DFT results

formula, system, functional, remark, BE(Co 2p3/2) relative to the Fermi edge with single-line experimental calibration [eV]
"CoSi2(111) (bare, Si-Co-Si termination)", "surface Co atom (bonded to 7 Si, and to C of the adsorbate; 0.4 Å below the adsorbate-free surface's top heavy atom) beside reacted CF3 (split into CF2 (on Co and Si) and F (on Si)), surface coverage 0.91 nm⁻²", RPBE ΔSCF on r2SCAN+rVV10 geometries, "its lab check passed, but had no case like this; its calibration, in a metal, may not carry over; other products may be lower", 778.57
Co(0001) (clean surface), "surface Co atom (bonded to 9 Co, and to C of the adsorbate; 0.1 Å above the adsorbate-free surface's top heavy atom; one of 3 alike) beside reacted AlMe2Cl (split into CH3Al (on Co), CH3 (on Co) and Cl (on Co)), surface coverage 1.19 nm⁻²", r2SCAN ΔSCF on r2SCAN+rVV10 geometries, "its lab check passed, but had no case like this; its calibration, in a metal, may not carry over; other products may be lower; about the mean of a spin-split line", 778.38